Computed values

silver indium telluride(010) (space group Pna21, orthorhombic), 4.5 Å film; HSE06 hybrid DFT; mean distance to the closest neighbouring atom: 2.705 Å; slab thickness d between the centres of the outermost atoms: 3.249 Å; min. internuclear distance: 2.679 Å
Nb3Ti3Zr, (001)-oriented film, about 15 Å thick (on the ordered crystal's own axes), with Ta for the outermost Zr; GGA-PBEsol; vacuum work function: 3.8 eV
Cu2LuSi2(100) (space group I4/mmm, tetragonal), 3.9 Å film; r2SCAN meta-GGA; E_surf: 1.7 J/m^2
CoZrSi3(100) (space group Cmmm, orthorhombic), 3.8 Å film; r2SCAN meta-GGA; E_surf: 1.8 J/m^2
Al5Rh6Ti (space group Cmmm, orthorhombic), neutral Al-site vacancy (site 3 of 3), 36-atom cell; r2SCAN meta-GGA; average outward displacement of the defect's nearest neighbors: 0.015 Å; maximum displacement of a host atom from its unrelaxed position: 0.064 Å
Sn4CuPd2(10-11) (space group R-3m, rhombohedral), 11.0 Å film; r2SCAN meta-GGA; mean distance to the closest neighbouring atom: 2.655 Å; slab thickness d between the centres of the outermost atoms: 9.378 Å; min. internuclear distance: 2.606 Å
BiIn2Ti5(100) (space group I4/mmm, tetragonal), 4.2 Å film; vdW-DF3-opt2; vacuum work function: 4.2 eV
AlCu3Ni(11-20) (space group R3m, rhombohedral), 6.5 Å film; r2SCAN meta-GGA; computed energy band gap: 0.0 eV
BiRuPb2O6, (001)-oriented film, about 8 Å thick (on the ordered crystal's own axes), with Sr for the outermost Pb; HISS; E_vac − E_CBM: 2.0 eV
CaKSbI6(11-20) (space group P312, trigonal), 7.8 Å film; GGA-PBEsol; ionisation energy: 6.1 eV
SnPd5 (space group Cmmm, orthorhombic), neutral Pd-site vacancy (site 3 of 3), 36-atom cell; GGA-PBEsol; density of states N(E) averaged over approximately EF ± 0.4 eV: 0.743 states/eV per atom
Ag3NbSe2Te2 (space group Cmm2), neutral Nb-on-Te antisite, 32-atom cell, from the pure elements; WC (remark: doubtful: it includes the strain energy of another functional's geometry); defect formation enthalpy ΔHf: 5.4 eV
Mn3Ge2 (space group R-3m, rhombohedral); SCAN+rVV10 (remark: doubtful: it includes the strain energy of another functional's geometry); formation energy: -0.1 eV per atom
L12 Ni3Ge (space group Pm-3m), Sb substituting for Ni, 1 in 24; GGA-PBEsol (remark: doubtful: the average over energy may be far from the value at the Fermi level itself, and can even change the other way); density of states N(E) averaged over approximately EF ± 0.4 eV: 0.629 states/eV per atom
K4Ag2SbBi (space group Amm2); HSE06 hybrid DFT; computed max. energy gap near EF: 1.565 eV; computed energy of the lowest unoccupied state relative to the highest occupied state: 1.565 eV
Ti3Te4(110) (space group C2/m, monoclinic), 10.7 Å film; HSE06 hybrid DFT (remark: doubtful: it includes the strain energy of another functional's geometry); E_surf: 0.6 J/m^2
Ga5Sc4Ca (space group P4/mmm, tetragonal); r2SCAN-L; density of states N(E) averaged over approximately EF ± 0.2 eV: 0.499 states/eV per atom
AgMo7 (space group P4/mmm, tetragonal), neutral C at an interstitial site, 32-atom cell; HSE06 hybrid DFT; density of states N(E) averaged over approximately EF ± 0.4 eV: 0.591 states/eV per atom
germanium diiodide (space group R-3m, rhombohedral), atomically thin sheet, 3 layers; r2SCAN+rVV10; E_vac − E_CBM: 3.7 eV
ordered Mg0.375Zn0.625O (space group R3m, rhombohedral), Ca-for-Mg substitution (site 3 of 3), 1 in 9; r2SCAN meta-GGA; substitution energy: 0.2 eV
Ti6ZnAs2 (space group P-62m); MACE-MPA-0 (machine-learned potential); bulk modulus B: 155 GPa
Cd3SSeTe(010) (space group Cc, monoclinic), 3.8 Å film; r2SCAN+D4; E_vac − E_CBM: 3.5 eV
A15 IrMo3, Li-for-Ir substitution, 1 in 8; SOGGA (remark: doubtful); substitution energy: 1.6 eV
MnN2Cl2 (space group C2/m, monoclinic); PBEsol+DMFT (remark: not the ground state); largest screened d-shell local moment in the paramagnetic phase: 4.870 Bohr magnetons; maximum instantaneous local moment of a d shell: 4.883 Bohr magnetons
Au2RhY(100) (space group I4/mmm, tetragonal), 6.0 Å film; r2SCAN meta-GGA; density of states N(E) averaged over approximately EF ± 0.2 eV: 0.692 states/eV per atom
Pt2Hf(001) (space group I4/mmm, tetragonal), 13.0 Å film; HSE06 hybrid DFT; computed energy band gap: 0.0 eV
TiNiCu2, (001) film, about 10 Å thick ({001} on the underlying tetragonal axes), with Al for the outermost Cu; GGA-PBEsol; density of states N(E) averaged over approximately EF ± 0.2 eV: 0.468 states/eV per atom
In2Cu3Pd3 (space group Pmmm, orthorhombic), Pt-for-Pd substitution (site 2 of 3), 1 in 12; GAM (remark: doubtful: it includes the strain energy of another functional's geometry); substitution energy: 0.0 eV
ZrHfCa2Sb4 (space group P2/m, monoclinic); r2SCAN meta-GGA; a-axis lattice constant: 7.311 Å; b: 4.216 Å; unit-cell parameter c: 7.697 Å
AlLiP2S6, Se-for-P substitution in a sheet, 1 in 8; r2SCAN meta-GGA (remark: doubtful: it includes the strain energy of another functional's geometry); substitution energy: 3.4 eV
RuHfSi (space group Pnma, orthorhombic); GGA-PBEsol; V/N: 16 A^3/atom
Pd5AuIn4 (space group P4/mmm), Li substituting for Au, 1 in 4; r2SCAN meta-GGA; substitution energy: -0.7 eV